| crystal | symmetry | system | method | remark | electron affinity χ [eV] | experimental value |
|---|---|---|---|---|---|---|
| GaN | - | (10-10) film, about 11 Å thick, with Sc for the outermost Ga | vdW-DF-cx | - | 1.66 | - |
| GaAl2P3 | Imm2 | (010) surface, 5.8 Å film | PW91 | - | 4.98 | - |
| lead bromide (PbBr2) | P63mc | nanosheet, N = 4 layers | GGA-PBEsol | doubtful | 4.10 | - |
| SnPb2S3 | Immm | (100) surface, 8.3 Å slab | r²SCAN | - | 3.30 | - |
| ZrO2 | P42/nmc | (100) surface, 3.6 Å film | revPBE | - | 2.55 | ZrO2 (phase not stated): electron affinity 2.4 eV |
| 2H delafossite copper aluminum oxide | - | (11-20) surface, 4.3 Å slab | optB88-vdW | - | 3.62 | - |
| MgZnBr4 | P2/m | sheet, 1 layer | PBE+D4 | - | 3.58 | - |
| GeSiO4 | P-421m | (100) surface, 8.6 Å film | r²SCAN | - | 5.20 | - |
| SiC | P-6m2 | sheet, 2 layers | rev-vdW-DF2 | doubtful | 3.38 | SiC (4H, P63mc): electron affinity 3.6 eV |
| InGaP2 | Pmn21 | (100) surface, 6.0 Å film | PBE+D3(BJ) | - | 4.68 | - |
| PbBi2Se4 | R-3m | sheet, 2 layers | HSE | - | 4.99 | - |
| LiAgF2 | Pmn21 | (110) surface, 8.5 Å film | SCAN | - | 4.69 | - |
| In3P2Sb | I-4m2 | (100) surface, 8.8 Å slab | GGA-PBE | - | 4.09 | - |
| ordered PbSe0.6Te0.4 | C2/m | (100) surface, 19.4 Å slab | GGA-PBE | - | 4.10 | - |
| MgTiN2 | Pnma | (001) surface, 3.6 Å slab | PBE+rVV10L | - | 2.74 | - |
| InGaAlAs3 | - | (010) surface slab, thickness ≈ 10 Å, indexed as {100} in the underlying tetragonal cell, P substituted for the outermost As | GGA-PBE | - | 4.27 | - |